[vdW-DF2] SrHF (space group P4/nmm), Cl substituting for F, 1 in 8: calculated largest energy gap near the Fermi level = 3.018 eV, calculated gap between the highest occupied and lowest unoccupied levels = 3.018 eV
[r2SCAN+D3(BJ)] monoclinic GaIn₅TeSe₅ (space group Cm), 2D slab, 1 layer thick: cleavage energy E_cl = 0.25 J/m^2
[r2SCAN+SOC] tetragonal InAuMg₂ (space group P4/mmm), Ge_{In} center, 1/8 substitution (remark: doubtful): substitution energy E_sub = 0.38 eV
[r2SCAN] tetragonal AlIn₂Sc₅ (space group I4/mmm), neutral Scᵢ center, 32 atoms per supercell: maximum host-atom displacement Δr_max = 3.039 angstrom
[PBEsol+DMFT] trigonal TiLiTe₂ (space group P3̄m1), (101̄0) surface, thickness t = 10.1 Å: maximum long-time d-shell magnetic moment in the paramagnetic phase = 1.079 μB, instantaneous d-shell moment (maximum over sites) = 1.866 μB, ratio of the quasiparticle effective mass to the band mass = 1.763
[LDA] tetragonal FeHf₄Si (space group P4/mcc), (101) surface, thickness t = 8.2 Å: WF = 3.67 eV
[HSE06] tetragonal Al₂Pt₃Nb (space group P4/mmm): calculated energy band gap = 0.00 eV
[LDA] La2Zn2Al3 (space group Cmcm), Y substituting for La (12-fold site), 12.5% Y: density of states within about 0.4 eV of the Fermi energy = 0.589 states/eV per atom
[BEEF-vdW] tetragonal Au₂TbSi₂ (space group I4/mmm): density of states within about 0.4 eV of the Fermi energy = 1.159 states/eV per atom, electron spin polarization in an energy window around E_F = -77.72 %, maximum spin magnetic moment on a single atom = 5.595 μB; vs measured: ordered moment = 8.7 μB (for Tb)
[HISS] monoclinic Ni₂LaO₄ (space group C2/c), Y_{La} center, 1/4 substitution: calculated largest energy gap near the Fermi level = 2.683 eV, calculated gap between the highest occupied and lowest unoccupied levels = 2.683 eV, total magnetization of the cell = 4 μB, maximum spin magnetic moment on a single atom = 0.975 μB
[MACE-MPA-0 (machine-learned potential)] Ba2MgAl2As4 (space group C2/m), (010) surface, 4.0 Å film: surface energy γ = 0.44 J/m^2
[r2SCAN] ZnS (space group P3m1), Ti substituting for Zn (site 3 of 8), 1 in 24: calculated largest energy gap near the Fermi level = 1.838 eV, calculated gap between the highest occupied and lowest unoccupied levels = 0.638 eV; vs measured: undoped ZnS (phase not stated): band gap = 3.7 eV (0 K)
[PBEsol+D3(BJ)] tetragonal ordered In₀.₂₅Al₀.₇₅Sb (space group I4̄2m), As_{Sb} center, 6.25% As doping: calculated largest energy gap near the Fermi level = 0.774 eV, calculated gap between the highest occupied and lowest unoccupied levels = 0.774 eV
[HSE06] monoclinic Ga₄Au₂Sr₃ (space group C2/m), (001) surface, thickness t = 16.9 Å: WF = 2.54 eV
[HISS] monoclinic Al₂Ag₂STe₃ (space group C2): calculated largest energy gap near the Fermi level = 2.601 eV, calculated gap between the highest occupied and lowest unoccupied levels = 2.601 eV
[r2SCAN+rVV10+SOC] Nb3Ru4Cu (space group I4/mmm), (100) surface, 6.6 Å film (remark: doubtful: it includes the strain energy of another functional's geometry): surface energy γ = 2.89 J/m^2
[HISS] orthorhombic RhNi₃Ta₂ (space group Amm2) (remark: doubtful: the cell and its end members may not have kept one structure): excess enthalpy over a mechanical mixture of Immm TaRh₂ and Immm TaNi₂ = -25.75 meV per atom
[r2SCAN+rVV10] tetragonal AlInPd₂Ba (space group P4/nmm), (100) surface, thickness t = 9.1 Å: surface energy γ = 0.98 J/m^2
[PET-OMat-S (machine-learned potential)] monoclinic CuAgCo₆ (space group C2/m), Ir_{Co} center (next to 2 Ag, 8 Co and 2 Cu), 1/24 substitution: substitution energy E_sub = 0.05 eV
[r2SCAN] CoFeSi, thin (010)-oriented layer, ≈7 Å thick, Co → Hf substitution at the outermost Co sites (remark: doubtful): WF = 3.70 eV
[DD-r2SCANH] triclinic In₂ZnSSe₃ (space group P1), neutral Se_{S} center, 35 atoms per supercell: calculated largest energy gap near the Fermi level = 2.423 eV, calculated gap between the highest occupied and lowest unoccupied levels = 2.423 eV
[MACE-MPA-0 (machine-learned potential)] tetragonal InAgGeO₄ (space group I4̄), neutral Oᵢ center, relative to the pure elements, supercell of 28 atoms: E_form = 0.98 eV
[r2SCAN] tetragonal CrZr₂HfN₄ (space group I4̄m2), neutral v_{Hf} center, 32 atoms per supercell (remark: doubtful): total magnetization of the cell = 12.13 μB
[PBEsol] monoclinic CdNaSbS₃ (space group C2/c), (110) surface, thickness t = 8.5 Å: conduction band minimum below the vacuum level = 4.29 eV